First-principles data

Task: estimate the r2SCAN result for tetragonal Al₃Co₈C in #89.
Answer: magnetic moment 0.93 μB per atom

Task: estimate the HSE06 result for rhombohedral MoVZr₂ in #166.
Answer: magnetic moment 0.00 μB per atom

Q: What does HISS give for alpha-iron trifluoride (remark: not the ground state)?
A: The magnetic moment is 1.25 μB per atom.

Experimentally, Pd3Fe (Pm-3m) has a saturation moment per atom of 1 μB (Cu3Au type, approximate value).
Q: What does HSE12 give for L12 Pd₃Fe in #221?
A: The magnetic moment is 1.15 μB per atom.